Computed values

HSE06 hybrid DFT gives RuPtO4 in Cmmm (+2.4% biaxial strain in the (001) plane, other dimensions held) (remark: doubtful: the run may have ended in a false, metastable or unconverged electronic or spin state) a calculated band gap of 0.00 eV.